Within WC, monoclinic Ru₂NiPt₃Al₆ (Cm) is found to have a density of states within about 0.4 eV of the Fermi energy of 0.375 states/eV per atom. Within PBE, a neutral H interstitial in LaCu2Ge2 (I4/mmm) (25-atom cell) is found to have a density of states within about 0.4 eV of the Fermi energy of 0.255 states/eV per atom. trigonal HfTa₂C₃ (P-3m1) was studied in PBE, where its density of states within about 0.4 eV of the Fermi energy equals 0.275 states/eV per atom. Within PBE, trigonal SiMoN₂ (P3m1) is found to have a density of states within about 0.4 eV of the Fermi energy of 0.130 states/eV per atom. Within AM05, Co4HfZrSi4 (P4/mmm) is found to have a density of states within about 0.4 eV of the Fermi energy of 0.543 states/eV per atom. Within r²SCAN, BaZrAl4Si2Ge2 (P2/m) (remark: doubtful: the k-mesh, or the interpolation on it, may be too coarse) is found to have a density of states within about 0.4 eV of the Fermi energy of 0.354 states/eV per atom. Within vdW-DF-cx, neutral selenium on the molybdenum site in trigonal TaMoS₂Se₂ (P3m1) (24-atom supercell) is found to have a density of states within about 0.4 eV of the Fermi energy of 0.502 states/eV per atom. Nitrogen on the carbon site (next to 6 Nb) in trigonal Nb₂TiC₃ (P-3m1) (with 16.7% nitrogen) was studied in LAK, where its density of states within about 0.4 eV of the Fermi energy equals 0.370 states/eV per atom.